Computed values

GGA-PBEsol predicts that delta-TiH2 in Fm-3m (remark: doubtful: the average over energy may be far from the value at the Fermi level itself, and can even change the other way) has a mean density of states in a window of roughly ±0.2 eV centred on EF of 0.564 states/eV per atom.
GGA-PBEsol gives a freestanding sheet of TaTiS2Se2 a mean density of states in a window of roughly ±0.2 eV centred on EF of 0.773 states/eV per atom.
GGA-PBE predicts that B2 cobalt aluminide has a mean density of states in a window of roughly ±0.2 eV centred on EF of 0.447 states/eV per atom, a ⟨vF⟩ of 3.081 10⁵ m/s, a direction-averaged Drude plasma frequency of 3.949 eV and a mean ρ0 × λ over crystal directions of 17.30 10⁻¹⁶ Ω m².
GGA-PBE gives Mo2Fe in No. 69 (+3% [001] uniaxial strain) (remark: doubtful) a mean density of states in a window of roughly ±0.2 eV centred on EF of 0.692 states/eV per atom, a ⟨vF⟩ of 5.254 10⁵ m/s and an E_strained − E_unstrained of 8.976 meV/atom.
r2SCAN+rVV10 predicts that body-centered cubic molybdenum has a mean density of states in a window of roughly ±0.2 eV centred on EF of 0.566 states/eV per atom and a ⟨vF⟩ of 8.364 10⁵ m/s.
DFT-LDA predicts that Cr3Si-type triniobium aluminide has a mean density of states in a window of roughly ±0.2 eV centred on EF of 1.602 states/eV per atom.
GGA-PBE gives Sn2S3Te in No. 156 a mean density of states in a window of roughly ±0.2 eV centred on EF of 0.248 states/eV per atom.
GGA-PBEsol predicts that CrTiSiN in R3m (+2% biaxial strain in the (0001) plane) has a mean density of states in a window of roughly ±0.2 eV centred on EF of 0.900 states/eV per atom, a ⟨vF⟩ of 2.149 10⁵ m/s, a near-EF spin polarization of 8.05 %, a largest single-site spin moment (m_max) of 0.618 μB, an E_strained − E_unstrained of 6.493 meV/atom and an average in-plane stress (σxx + σyy)/2 (tensile > 0) of 4.857 GPa.
r2SCAN meta-GGA gives LaGa2 in No. 191 a mean density of states in a window of roughly ±0.2 eV centred on EF of 0.460 states/eV per atom and a ⟨vF⟩ of 5.225 10⁵ m/s.
r2SCAN meta-GGA gives Zr5CN4 in No. 12 a mean density of states in a window of roughly ±0.2 eV centred on EF of 0.293 states/eV per atom.
DFT-LDA gives Zr3S4 in No. 65 a mean density of states in a window of roughly ±0.2 eV centred on EF of 0.463 states/eV per atom.
LDA (VWN) predicts that Fe2CoPdNi4 in No. 12 (+1.5% [010] uniaxial strain) has a mean density of states in a window of roughly ±0.2 eV centred on EF of 0.821 states/eV per atom, a near-EF spin polarization of -60.60 % and a largest single-site spin moment (m_max) of 2.865 μB.
TPSS predicts that Ru2CuAl6 in No. 12 has a mean density of states in a window of roughly ±0.2 eV centred on EF of 0.205 states/eV per atom.
GGA-PBE gives NbW2 in No. 164 a mean density of states in a window of roughly ±0.2 eV centred on EF of 0.444 states/eV per atom and a ⟨vF⟩ of 8.201 10⁵ m/s.
r2SCAN meta-GGA predicts that TiNbN2 in No. 141 has a mean density of states in a window of roughly ±0.2 eV centred on EF of 0.444 states/eV per atom and a relative energy E_rel (reference: Pmm2 structure) of -105.4 meV/atom.
DFT-LDA gives La2SbO2 in No. 139 (same cell size and shape as La2BiO2) (remark: doubtful) a mean density of states in a window of roughly ±0.2 eV centred on EF of 0.168 states/eV per atom.
PBEsol+D3(BJ)+SOC gives ZnSiSb2 in P3m1 a mean density of states in a window of roughly ±0.2 eV centred on EF of 0.295 states/eV per atom and a ⟨vF⟩ of 4.269 10⁵ m/s.
GGA-PBEsol predicts that lanthanum dihydride in No. 136 has a mean density of states in a window of roughly ±0.2 eV centred on EF of 0.503 states/eV per atom and an energy difference ΔE with respect to the fluorite structure of 261.8 meV/atom.
GGA-PBEsol gives Pt2SSe in No. 187 (same cell size and shape as Ni2SSe) a mean density of states in a window of roughly ±0.2 eV centred on EF of 0.407 states/eV per atom.
Measurements on CoFe (Pm-3m) find an ordered moment of 3 μB (B2, for Fe, ordered alloy, approximate value, polarised neutron diffraction). GGA-PBE gives alpha′-CoFe a mean density of states in a window of roughly ±0.2 eV centred on EF of 0.719 states/eV per atom, a near-EF spin polarization of -61.63 %, a largest single-site spin moment (m_max) of 2.769 μB and a relative energy E_rel (reference: R-3m structure) of -127.9 meV/atom.
RPBE gives SnSi4C3Ge2 in No. 156 a mean density of states in a window of roughly ±0.2 eV centred on EF of 0.138 states/eV per atom.
GGA-PBEsol gives nickel disilicide in No. 225 a mean density of states in a window of roughly ±0.2 eV centred on EF of 0.299 states/eV per atom and a ⟨vF⟩ of 6.628 10⁵ m/s.
PW91 gives trizinc diantimonide in No. 224 (external pressure of 4 GPa) a mean density of states in a window of roughly ±0.2 eV centred on EF of 0.192 states/eV per atom.
GGA-PBEsol gives AgTlSe2 in P3m1 a mean density of states in a window of roughly ±0.2 eV centred on EF of 0.270 states/eV per atom and a ⟨vF⟩ of 2.616 10⁵ m/s.